Simulation summary

We ran DFT-r2SCAN on Al [Fm-3m] (in compression along [110], other stresses relaxed) (remark: not checked against measurements; in r2SCAN an instability sets in before the peak) and found that its ratio of the ideal strength to the Young's modulus is 1.074.
We ran DFT-r2SCAN on Pt₂Si (diplatinum silicide) [I4/mmm, no. 139] (under uniaxial tension along [110], all other stress components relaxed) (remark: this method missed its lab check) and found that its ratio of the ideal strength to the Young's modulus is 0.018.
We ran DFT-r2SCAN on SiO2 [P3121] (α-quartz structure, in tension along [2-1-10], other stresses relaxed) (remark: this method missed its lab check; in r2SCAN an instability sets in before the peak) and found that its ratio of the ideal strength to the Young's modulus is 0.647.